Calculated properties

crystal, space group, case, method, remark, result
Ir5Sn7, I4mm, -, PBEsol+SOC, -, maximum phonon energy 28 meV
cubic strontium zirconium trioxide, "Pm-3m, no. 221", hole carriers, r2SCAN+SOC, -, peak τ-scaled power factor σS²/τ at 300 K 33 ×10¹⁰ W/(m K² s); peak τ-scaled power factor σS²/τ at 600 K 66 ×10¹⁰ W/(m K² s); peak τ-scaled power factor σS²/τ at 900 K 95 ×10¹⁰ W/(m K² s)
Sr3SiO, Imma, holes, r2SCAN+SOC, "The undoped crystal's own electrons and holes change the coefficient by 10 μV/K or more up to 10¹⁸ per cm³ at 600 K and up to 10¹⁹ at 900 K, and the second set's often at heavier doping and lower temperature too. Those values hang on the gap, and on giving electrons and holes the same relaxation time. r2SCAN usually makes a gap too narrow. HSE06 gives these bands a gap of 0.58 eV", "S (900 K, doping 1e+18 cm⁻³) 63 uV/K; S (900 K, doping 1e+19 cm⁻³) 280 uV/K; S (900 K, doping 1e+20 cm⁻³) 203 uV/K; S (900 K, doping 1e+21 cm⁻³) 78 uV/K"
Cs2SnF6, P-3m1, -, r2SCAN, -, rms atomic displacement of cesium per Cartesian direction at 0 K 0.048 Å; rms atomic displacement of tin per Cartesian direction at 0 K 0.040 Å; rms atomic displacement of fluorine per Cartesian direction at 0 K 0.074 Å
Ba4BiAsO, I4mm, -, HSE06+SOC, -, intrinsic a-axis conductivity normalised by the relaxation time τ at 600 K 0.0043 ×10¹⁸ per Ω m s; intrinsic a-axis conductivity normalised by the relaxation time τ at 900 K 0.073 ×10¹⁸ per Ω m s; ratio of c-axis electrical conductivity to relaxation time at 600 K without doping 0.00066 ×10¹⁸ per Ω m s; ratio of c-axis electrical conductivity to relaxation time at 900 K without doping 0.010 ×10¹⁸ per Ω m s
ordered Mg0.25Cd0.25Zn0.5Se, "I-42m, no. 121", -, r2SCAN and r2SCAN+rVV10, -, refractive index n⊥ for polarisation normal to c 2.402; refractive index nc (E ∥ c) 2.400
C3H4AgN3, Pna21, -, r2SCAN and r2SCAN+rVV10, -, largest component of the Pockels tensor 1.07 pm/V; max. electro-optic FOM (n³r) 5.81 pm/V; largest electro-optic n³r normalised to the permittivity along the field 1.51 pm/V
Rb6H5Cl, "C2/m, no. 12", -, r2SCAN+rVV10, -, mean on-site interatomic force constant (IFC) for Rb 27 N/m; mean on-site interatomic force constant (IFC) for H 19 N/m; mean on-site interatomic force constant (IFC) for Cl 41 N/m
CaPdIn, "Pnma, no. 62", -, r2SCAN, -, electrical resistivity at 300 K 19.0 micro-ohm cm
Al3O3N, "R-3m, no. 166", hole carriers, r2SCAN+SOC, -, "S (600 K, doping 1e+18 cm⁻³) 817 uV/K; S (600 K, doping 1e+19 cm⁻³) 619 uV/K; S (600 K, doping 1e+20 cm⁻³) 421 uV/K; S (600 K, doping 1e+21 cm⁻³) 233 uV/K"
Ge7Si25, "P1, no. 1", -, r2SCAN+SOC, "The undoped crystal's own electrons and holes change the coefficient by 10 μV/K or more up to 10¹⁹ per cm³ at 900 K, and the second set's often at heavier doping and lower temperature too. Those values hang on the gap, and on giving electrons and holes the same relaxation time. r2SCAN usually makes a gap too narrow. HSE06 gives these bands a gap of 1.04 eV", number density of carriers of each sign without doping at 600 K 6.8e+16 cm⁻³; number density of carriers of each sign without doping at 900 K 1.4e+18 cm⁻³
LaScS3, "Pnma, no. 62", at 300 K, r2SCAN, -, "κL along a in a single 100 nm grain 1.9 W/(m K); single-grain lattice thermal conductivity κl (b axis, 100 nm grain) 1.9 W/(m K); intragrain lattice thermal conductivity along c for a grain size of 100 nm 1.5 W/(m K)"
ordered PbZr0.6Ti0.4O3, "Cmm2, no. 35", hole carriers, r2SCAN+SOC, -, "S (300 K, doping 1e+18 cm⁻³) 496 uV/K; S (300 K, doping 1e+19 cm⁻³) 299 uV/K; S (300 K, doping 1e+20 cm⁻³) 120 uV/K; S (300 K, doping 1e+21 cm⁻³) 26 uV/K"
CePdP, "P6_3/mmc, no. 194", -, r2SCAN, -, volume per atom 20.4 A^3/atom
Cu2ZnSnS4, I-4, holes, HSE06+SOC, -, "S (900 K, doping 1e+18 cm⁻³) 736 uV/K; S (900 K, doping 1e+19 cm⁻³) 540 uV/K; S (900 K, doping 1e+20 cm⁻³) 343 uV/K; S (900 K, doping 1e+21 cm⁻³) 160 uV/K"
ZnAl2Te3Se, P1, -, r2SCAN+rVV10 and r2SCAN, -, "k²_max (thickness-shear mode) 0.2 %; maximum e31,f of a clamped film 0.08 C/m2; maximum harvesting FOM (e31,f)²/(ε_0ε_r) 0.08 GPa"
Nd2MoO6, I41/acd, -, r2SCAN, -, rms atomic displacement of neodymium per Cartesian direction at 0 K 0.031 Å; rms atomic displacement of molybdenum per Cartesian direction at 0 K 0.037 Å; rms atomic displacement of oxygen per Cartesian direction at 0 K 0.059 Å
ordered Ba0.875Sr0.125TiO3, "I4mm, no. 107", -, r2SCAN, -, average electronic contribution to the dielectric constant 5.46
BaIn2P2, P21/m, -, HSE06+SOC, -, "thermopower S (undoped, best-conducting direction, 600 K) -624 uV/K; thermopower S (undoped, best-conducting direction, 900 K) -444 uV/K; zero-doping Seebeck coefficient at 600 K in the second most conductive principal direction -14 uV/K; zero-doping Seebeck coefficient at 900 K in the second most conductive principal direction 142 uV/K; intrinsic thermopower along the third most conductive direction at 600 K 753 uV/K; intrinsic thermopower along the third most conductive direction at 900 K 524 uV/K"
strontium titanium trioxide (SrTiO3), "P2_1/m, no. 11", hole carriers, r2SCAN+SOC, -, "S (600 K, doping 1e+18 cm⁻³) 784 uV/K; S (600 K, doping 1e+19 cm⁻³) 585 uV/K; S (600 K, doping 1e+20 cm⁻³) 387 uV/K; S (600 K, doping 1e+21 cm⁻³) 194 uV/K"
C5H5BF4KNO, "Pbcm, no. 57", -, r2SCAN+rVV10, without LO-TO splitting, ω_max(Γ) 3537 cm⁻¹
Ge3O4, "P4_2/mbc, no. 135", -, HSE06, -, electronic dielectric constant 4.63; refractive index 2.15; birefringence 0.050; normal-incidence reflectivity from ε∞ 0.134; electronic polarizability 11.9 Å³ per formula unit
RbLaF4, Pnma, -, r2SCAN, -, root-mean-square displacement of rubidium atoms along a at 298 K 0.106 Å; rms displacement of Rb along the b axis at 298 K 0.138 Å; rms vibrational amplitude of rubidium in the c direction at 298 K 0.113 Å; root-mean-square displacement of lanthanum atoms along a at 298 K 0.081 Å; rms displacement of La along the b axis at 298 K 0.073 Å; rms vibrational amplitude of lanthanum in the c direction at 298 K 0.088 Å
AgCd2InS4, "I-42m, no. 121", -, r2SCAN+rVV10, -, average linear thermal expansion coefficient at 1300 K 4.0 10⁻⁶/K